Computed values

Formula & Symmetry & Functional & Remark & net spin moment [μ_B/atom] \\
\hline
KSrNi$_2$P$_2$ & P$\bar{3}$m1 & DFT (r2SCAN) & the magnetic order is undecided & 0.17 \\
Na$_3$(BF$_4$)F$_2$ & P2$_1$/m & r2SCAN+rVV10 & - & 0.00 \\
cadmium thiocyanate & P2$_1$/c & DFT (r2SCAN) & - & 0.00 \\
GeBr$_3$Cl & P6$_3$mc & rev-vdW-DF2 & - & 0.00 \\
Rb$_3$TaO$_4$ & P$\bar{1}$ & r2SCAN+rVV10 & - & 0.00 \\
NaBaP & P63/mmc & r2SCAN+rVV10 & - & 0.00 \\
lithium tetrasilicate & P$\bar{1}$ & r2SCAN+rVV10 & - & 0.00 \\
Pa3Sb4 & I-43d & DFT (r2SCAN) & the magnetic order is undecided & 0.43 \\
Sr$_4$Al$_4$Si$_4$H$_3$ & P3m1 & DFT (r2SCAN) & - & 0.00 \\
ScHf$_2$Ru$_3$Si$_3$ & Amm2 & r2SCAN+rVV10 & - & 0.00 \\
lithium beryllium phosphate & Pnn2 & r2SCAN+rVV10 & - & 0.00 \\
beryllium titanate & Pmc2$_1$ & DFT (r2SCAN) & - & 0.00 \\
InTaOF$_4$ & P$\bar{1}$ & r2SCAN+rVV10 & - & 0.00 \\
YThTe$_4$Cl & I4mm & r2SCAN+rVV10 & - & 0.00 \\
BeSnN$_2$ & Pna2$_1$ & DFT (r2SCAN) & - & 0.00 \\
Li$_2$Y$_2$S$_3$ & R$\bar{3}$m & r2SCAN+rVV10 & - & 0.00 \\